Simulation summary

Q: What does r2SCAN+U give for CaCoF₆ in R3̄, #148?
A: The quadrupole coupling size (Co) is 147 MHz, the highest NQR line (Co) is 31.4 MHz, the field gradient Vzz (F) is 18.5 ×10²¹ V/m² and the field gradient's asymmetry (F) is 0.07.

Q: What does r2SCAN give for Sc₃RhGa₂AlSn₂ in Amm2, #38?
A: The states at the Fermi level is 0.29 per eV per atom.

Task: estimate the r2SCAN result for PdPt2Zn8 in Immm.
Answer: mean Bader charge (Pd) -0.68 e, mean Bader charge (Pt) -1.16 e and mean Bader charge (Zn) 0.37 e

Task: estimate the r2SCAN shifted to the HSE06 gap result for LaCuSnSe₂S in Cmcm, #63.
Answer: refractive index at 589 nm (along a) 3.92, refractive index at 589 nm (along b) 3.67 and refractive index at 589 nm (along c) 3.53

Task: estimate the r2SCAN+U shifted to the HSE06 gap result for Ca2Cr2O5 in Ima2.
Answer: refractive index at 589 nm (along a) 2.34, refractive index at 589 nm (along b) 2.02 and refractive index at 589 nm (along c) 2.03

Task: estimate the r2SCAN result for AcScWO₆ in P3̄1c, #163.
Answer: calculated least direct gap with spin-orbit coupling 3.64 eV

Task: estimate the r2SCAN result for La₂ZnPtO₆ in R3̄, #148.
Answer: energy above hull 12 meV/atom, cohesive energy 5.65 eV/atom, density 8.41 g/cm³ and formation energy with spin-orbit coupling -2.457 eV/atom

Q: What does r2SCAN+rVV10 give for CH₃ClN₄O₄ in P2₁/c, #14?
A: The field gradient Vzz (C) is -2.86 ×10²¹ V/m², the field gradient's asymmetry (C) is 0.72, the field gradient Vzz (Cl) is -0.42 ×10²¹ V/m², the field gradient's asymmetry (Cl) is 0.83, the quadrupole coupling size (Cl) is 0.828 MHz and the highest NQR line (Cl) is 0.459 MHz.

Task: estimate the HSE06 result for Ba₃Ti₂MoO₉ in C2/m, #12.
Answer: sizes of the largest moments within atomic spheres (Mo) 1.00 μB

Task: estimate the r2SCAN result for corundum-type In₂O₃ in R3̄c, #167.
Answer: distance to the next valence band 0.00 eV

Task: estimate the r2SCAN+rVV10 result for AgHg2InTe4 in I-42m.
Answer: electrons per atom (filled shells, In 5p) 1.7, electrons per atom (filled shells, Te 5s) 1.8, band centre from the valence band top (filled shells, Te 5s) -11.32 eV, electrons per atom (filled shells, Te 5p) 4.7 and band centre from the valence band top (filled shells, Te 5p) -2.57 eV

Q: What does r2SCAN give for BaMg₃Pt₂ in C2/m, #12?
A: The colour CIELAB (L*) is 83, the colour CIELAB (a*) is -3, the colour CIELAB (b*) is 14 and the colour CIELAB (C*) is 14.

Task: estimate the r2SCAN result for SnRuIrO₆ in P4₂nm, #102.
Answer: site moments (Ru) 0.95 μB and site moments (Ir) -0.31 μB

Q: What does r2SCAN give for La₂InGa₂ in C2/m, #12?
A: The field gradient Vzz (In) is -5.55 ×10²¹ V/m², the field gradient's asymmetry (In) is 0.28, the quadrupole coupling size (In) is 104 MHz and the highest NQR line (In) is 17.1 MHz.

Q: What does r2SCAN give for Y₆P₅Se in C2/m, #12?
A: The elastic constant (C46) is 18.9 GPa.

Task: estimate the r2SCAN result for LuZn2 in Imma.
Answer: permittivity at 633 nm (ε1) -9.2 and permittivity at 633 nm (ε2) 12